Compound	Space group	Case	Method	Remark	Substitution energy [eV]
SrPt4P6 (strontium platinum phosphide)	C2/c	Si_P center (site 3 of 3), 1 out of 24	vdW-DF3-opt1	doubtful: it includes the strain energy of another functional's geometry	0.82
M-type LuTaO4	C2/c	Pt substituting for Ta, 1 in 4	BEEF-vdW	-	10.21
K2PtTe2 (potassium platinum telluride)	C2/m	Cl_Te center, 1 out of 14	r2SCAN+D3(BJ)-ATM	doubtful: it includes the strain energy of another functional's geometry	-0.06
Ta2W2S7Te	P3m1	Nb_W center (next to 3 S and 3 Te), 1 out of 8	SOGGA11	doubtful: it includes the strain energy of another functional's geometry	-0.93